mBEEF predicts that BaSrAl2 in No. 63 has a near-Fermi-level density of states (DOS, window half-width ≈ 0.2 eV) of 0.444 states/eV per atom. WC predicts that MgPt2AlGa in No. 42 has a calculated energy band gap of 0.00 eV. r²SCAN predicts that Na-site Ca (Ca_{Na}) in sodium yttrium pyrophosphate in No. 4 (substitution level 1/4) has a calculated maximum bandgap in the neighbourhood of the Fermi energy of 5.938 eV and a calculated ε(lowest unoccupied) − ε(highest occupied) of 0.000 eV. GGA-PBEsol gives Ti-site Na (Na_{Ti}) in h-TiAl2 (substitution level 1/12) a near-Fermi-level density of states (DOS, window half-width ≈ 0.4 eV) of 0.501 states/eV per atom. r²SCAN predicts that a neutral Ti vacancy defect (v_{Ti}) (next to 4 Cu, 4 Ti and 4 Zn) in Ti3CuZn2 in No. 123 (24 atoms/cell) has a near-Fermi-level density of states (DOS, window half-width ≈ 0.4 eV) of 1.103 states/eV per atom. HSE06+D3 predicts that La2HFCl4 in No. 12 has a mean nearest-neighbour (NN) distance of hydrogen for a coordination number of 3 of 2.349 angstrom and a mean nearest-neighbour (NN) distance of fluorine for a coordination number of 3 of 2.388 angstrom. GGA-PBEsol gives A15 V3Pd in No. 223 a bulk modulus B_0 of 216 GPa. OFR2 predicts that a neutral Sr-on-Na antisite (site 1 of 2) in Na2SrSnCl6 in R3 (30-atom cell, from the pure elements) (remark: doubtful: it includes the strain energy of another functional's geometry) has a formation enthalpy of -0.90 eV.